Computed values

Task: estimate the ωB97M-V//ωB97X-D3(BJ) result for gaseous AlMePh (name: methyl(phenyl)aluminium) (remark: not checked against measurements).
Answer: vertical ionisation energy (VIE) 6.82 eV, adiabatic IE 5.93 eV, electron affinity at the fixed neutral geometry 0.82 eV, adiabatic EA 1.19 eV and vertical photodetachment energy of the anion 1.47 eV

Q: What does DFT (PBEsol) give for a single rhodium atom adsorbed on the Si-terminated (110) facet of RhSi in the B20 structure (non-reconstructed surface, lowest-γ termination) (remark: the same calculation in r2SCAN missed its lab check on pure metals' adatoms)?
A: The migration barrier along [001] is 0.67 eV, the Q<sub>∥</sub> (E<sub>f</sub> + E<sub>m</sub>) for diffusion parallel to [001], stoichiometric crystal at 300 °C is 1.95 eV and the ΔE<sub>mig</sub> (∥ [001], relative to lowest metastable state on path) is 0.54 eV.

Q: What does PBE0-D3(BJ)//ωB97X-D3(BJ) give for gas-phase negative ion formation via e⁻ + MoH<sub>2</sub>F → MoH<sub>2</sub> + F⁻ (remark: not checked against measurements)?
A: The minimum energy thermochemically required for the reaction at 0 K is 1.84 eV.

Q: What does transition-state theory on rev-vdW-DF2//r²SCAN+rVV10 give for the reaction F* + SiF3* → SiF4 (ligand's removal by a reducing agent's fragment; following SiF4 → SiF3* + F*; the grafted Si is bonded to three Mo of the surface) on adsorbate-free Mo(110) (A = 1.12 nm² per surface cell) (remark: not checked against measurements; a higher saddle may lie on the way; the products lie above the transition state)?
A: The log10 k (k in s⁻¹) at 100 °C is 2.9, the log10 k (k in s⁻¹) at 200 °C is 4.8, the log10 k (k in s⁻¹) at 300 °C is 6.1 and the log10 k (k in s⁻¹) at 400 °C is 7.0.

Q: What does scalar-relativistic CCSD(T) give for the B + P system (two neutral atoms in free space) (lowest-energy electronic solution found, vs. two non-interacting atoms) (remark: not checked against measurements)?
A: The two-body interaction energy at 1.4 Å separation is -0.881 eV and the two-body interaction energy at 1.5 Å separation is -1.906 eV.

Task: estimate the LAK with a full core hole on r²SCAN geometries result for an O atom (neighbours Zn at 1.87 Å (which has 4 O), Zn at 2.07 Å (4 O), In at 2.10 Å (5 O), Zn at 2.44 Å (5 O); 3.99 Å from the defect) at an O vacancy (charge 0; the missing O was bonded to 1 Ga and 2 Zn; nearest metals Ga at 1.5 Å, Zn at 1.7 Å, Zn at 1.7 Å, Zn at 3.4 Å and Zn at 3.4 Å) in In-Ga-Zn oxide (amorphous, 1:1:4 metal atomic ratio) (remark: such values missed their lab check; a learned potential made the glass).
Answer: O K-edge XAS onset shift vs. the same atom in the defect-free structure -0.07 eV and O K-edge XANES centroid shift (same atom, with defect minus without) -0.39 eV

Task: estimate the DFT (PBEsol) result for wurtzite AlN with Mg on 12.5% of the cation sites and Zr on 12.5% of the cation sites (stress-free, one quasi-random Al36Mg6Zr6N48 cell).
Answer: clamped static relative permittivity perpendicular to the c axis 9.58 and ε<sub>∥</sub>(0) for E ∥ c at fixed strain 13.79

Task: estimate the PBE0-D3(BJ)//ωB97X-D3(BJ) result for the gas-phase protolysis SiH2Cl2 + N2H4 → SiH2ClNHNH2 + HCl (remark: the same calculation in ωB97M-V missed its lab check on activation energies; the saddle lies below the separated products).
Answer: ΔH‡ (298 K, singlet path, vs. separated reactants) 15.2 kJ/mol

Task: estimate the r²SCAN+rVV10 result for the removal of one surface atom as H2O(g) on initially bare α-quartz SiO2(0001), closed by siloxane bridges, after adsorbing 4.9 HCl per nm² (1.44 nm² cell) (remark: not checked against measurements; a rebuilt layer, which a real surface needn't reach; an upper bound).
Answer: energy of removal at the most favourable site found, using surface ligands where any are needed 1.07 eV

Q: What does optB88-vdW//rev-vdW-DF2 give for the reaction CuI* + Al* → AlI* + Cu* on Cu(111) (remark: the same calculation in rev-vdW-DF2 missed its lab check; close to its periodic image, so may depend on the cell's size; a lower minimum lies just before the saddle; the top lies below the separated reactants or products)?
A: The reaction barrier referenced to the separately adsorbed reactants is -0.19 eV.

Q: What does hybrid DFT (HSE06) give for a Si dangling bond (backed by one Ge, one O and one Si) near the interface of SiO2 on Si0.5Ge0.5(001) strained to Si (0.7 Å into the Si0.5Ge0.5 from interface 2) (remark: one site in one model; this method failed its lab check on Si and SiC)?
A: The vertical transition level relative to the valence band maximum of Si<sub>0.5</sub>Ge<sub>0.5</sub>, q = +1 → 0 is 0.45 eV, the reorganisation energy released in charge state 0 after vertical charge transition from +1 is 0.33 eV, the vertical transition level relative to the valence band maximum of Si<sub>0.5</sub>Ge<sub>0.5</sub>, q = 0 → +1 is -0.37 eV, the reorganisation energy released in charge state +1 after vertical charge transition from 0 is 0.48 eV and the offset ΔQ of the potential energy minima in the configuration coordinate diagram, +1/0 is 3.2 amu^½ Å.

Q: What does r²SCAN+rVV10 give for the reaction Ge-S + H2O → Ge-OH + H-S of one molecule with one Ge-S bond in a-GeS<sub>2</sub> (at the saddle point for breaking a typical 2.26 Å bond between the Ge under attack (4 S neighbors) and the leaving S (2 Ge neighbors, bond angle 82°)) (remark: a learned potential made the glass)?
A: The Bader atomic charge Q of the attacked germanium centre is 1.56 e, the Bader effective charge of the departing S atom is -0.85 e, the QTAIM charge of the molecule's O atom is -1.25 e and the Bader charge q(H) of the transferred atom is 0.64 e.